Calculations on B$_{2}$CrIrV (space group Cmcm) with PBE yield a maximum site-projected spin moment of 1.460 μB.
With PW91, we obtain for ClCu$_{3}$S$_{3}$Te (space group R3m) (-0.5% biaxial strain parallel to (11$\bar{2}$0)) a conduction-band effective mass of 0.36 m_e.
Calculations on CN$_{5}$Ti$_{6}$ (space group C2/m) (-3% biaxial strain parallel to (001)) with PBEsol yield an electronic density of states near the Fermi level (within about 0.4 eV) of 0.356 states/eV per atom.
Calculations on CrSe$_{2}$Ti (space group P$\bar{3}$m1) with PBEsol (remark: doubtful: it includes the strain energy of another functional's geometry) yield an E$_{form}$ of -0.7 eV per atom.